Computed values

Task: estimate the a model fitted to full electron-phonon transport (PBEsol, on bands fitted to HSE06's, with spin-orbit coupling) result for Zn3BeTe4 in P-43m, cubic.
Answer: best power factor with holes, as a mean over directions, by a model fitted to full matrix elements 13 μW/(cm K²)

Q: What does a model fitted to full electron-phonon transport (PBEsol, on bands fitted to HSE06's, with spin-orbit coupling) give for CuAu-ordered CuAlS2 (carriers: holes)?
A: The best power factor with holes, as a mean over directions, by a model fitted to full matrix elements is 19 μW/(cm K²).

Task: estimate the a model fitted to full electron-phonon transport (PBEsol, on bands fitted to HSE06's, with spin-orbit coupling) result for NaLiAs2S4 in P1, triclinic.
Answer: best power factor with holes, as a mean over directions, by a model fitted to full matrix elements 7.0 μW/(cm K²)

Task: estimate the a model fitted to full electron-phonon transport (PBEsol, on bands fitted to HSE06's, with spin-orbit coupling) result for chalcopyrite ZnGeP2 in I-42d.
Answer: best power factor with holes, as a mean over directions, by a model fitted to full matrix elements 22 μW/(cm K²)

Q: What does a model fitted to full electron-phonon transport (PBEsol, on bands fitted to HSE06's, with spin-orbit coupling) give for Cd3BeS4 in P-43m, cubic (carriers: holes)?
A: The best power factor with holes, as a mean over directions, by a model fitted to full matrix elements is 20 μW/(cm K²).

Task: estimate the a model fitted to full electron-phonon transport (PBEsol, on bands fitted to HSE06's, with spin-orbit coupling) result for Al2Te3 in Cc, monoclinic (carriers: holes).
Answer: best power factor with holes, as a mean over directions, by a model fitted to full matrix elements 6.7 μW/(cm K²)

Q: What does a model fitted to full electron-phonon transport (PBEsol, on bands fitted to HSE06's, with spin-orbit coupling) give for Rb3Ag3P2 in R-3m, rhombohedral?
A: The best power factor with holes, as a mean over directions, by a model fitted to full matrix elements is 6.9 μW/(cm K²).

Task: estimate the a model fitted to full electron-phonon transport (PBEsol, on bands fitted to HSE06's, with spin-orbit coupling) result for CaGeF6 in R-3, rhombohedral.
Answer: best power factor with holes, as a mean over directions, by a model fitted to full matrix elements 0.5 μW/(cm K²)

Task: estimate the a model fitted to full electron-phonon transport (PBEsol, on bands fitted to HSE06's, with spin-orbit coupling) result for ReAlGe in P4/nmm, tetragonal (carriers: holes).
Answer: best power factor with holes, as a mean over directions, by a model fitted to full matrix elements 17 μW/(cm K²)

Q: What does a model fitted to full electron-phonon transport (PBEsol, on bands fitted to HSE06's) give for CsErSe2 in R-3m?
A: The best power factor with holes, as a mean over directions, by a model fitted to full matrix elements is 4.8 μW/(cm K²).

Q: What does a model fitted to full electron-phonon transport (PBEsol, on bands fitted to HSE06's) give for SiS2 in P42/nmc, tetragonal?
A: The best power factor with holes, as a mean over directions, by a model fitted to full matrix elements is 15 μW/(cm K²).

Task: estimate the a model fitted to full electron-phonon transport (PBEsol, on bands fitted to HSE06's) result for orthorhombic BeSiN2 in Pna21.
Answer: best power factor with holes, as a mean over directions, by a model fitted to full matrix elements 41 μW/(cm K²)